A neutral N vacancy defect (Vac_N) (next to 2 Ga and 4 Sc) in ordered Sc0.5Ga0.5N (C2/m) (32-atom cell, from the pure elements) was studied in PET-OMat-S (machine-learned potential), where its defect formation energy equals 2.9 eV.
Neutral H in an interstitial position (H_i) in indium bismuthide (I4/m) (24-atom cell, In-rich) was studied in r²SCAN+D3(BJ) (remark: doubtful: it includes the strain energy of another functional's geometry), where its defect formation energy equals 0.5 eV.
Within r²SCAN+D3(BJ)-ATM, a neutral Ag-on-Sr antisite in BaSrAgSb (F-43m) (32-atom cell, from the pure elements) is found to have a defect formation energy of 2.5 eV.
Within PBEsol, a neutral As vacancy defect (Vac_As) (site 3 of 6) in GaAl6As6Sb (Cm) (42-atom cell, from the pure elements) is found to have a defect formation energy of 3.8 eV.
A neutral Mo vacancy in MoCuAl4 (I4/mmm) (24-atom cell, from the pure elements) was studied in r²SCAN+D3(BJ), where its defect formation energy equals 3.9 eV.
A neutral Li interstitial in HgGeF6 (R-3) (32-atom cell, from the pure elements) was studied in PBEsol, where its defect formation energy equals -3.0 eV.
Within r2SCAN, a neutral Au vacancy defect (Vac_Au) (4-fold site) in Sr3Mg2Au4Ga2 (P-3m1) (33-atom cell, from the pure elements) is found to have a defect formation energy of 1.7 eV.
A neutral Pt-on-Ca antisite in CaPt2Ga2 (P4/nmm) (30-atom cell, from the pure elements) was studied in r2SCAN, where its defect formation energy equals 3.0 eV.